Simulation summary

[DFT (r2SCAN)] Mg substituting for Co at the coincidence interface of Si-terminated CoSi2(111) with Ta-terminated WC-type TaN(0001), substituting for Co 1.5 Å from the interface plane, one solute atom per 0.86 nm², matched at 7:12 surface cells, rotated by 10.9°, TaN strained by -2.2% and -2.2% (remark: not checked against measurements; an idealized interface, with no sites tried inside the TaN): segregation energy from its most stable form, off the lattice sites beside an empty Co site, in bulk CoSi2 (negative if bound) = -1.47 eV